Simulation summary

delafossite LaCuO$_{2}$ (R$\bar{3}$m, #166), -2.4% biaxial strain in the (0001) plane by PBEsol+U → computed minimum direct band gap 3.250 eV